{"formula": "AlNa₃Te₃", "sg": "Cmc2₁", "xc": "r2SCAN+rVV10", "density [g/cm³]": 3.51, "cohesive energy [eV/atom]": 3.02}
{"formula": "Ti₃Y₂Cs₂O₁₀", "sg": "P1̄", "xc": "r2SCAN+U+rVV10", "density [g/cm³]": 5.23, "energy above competing phases [meV/atom]": 9}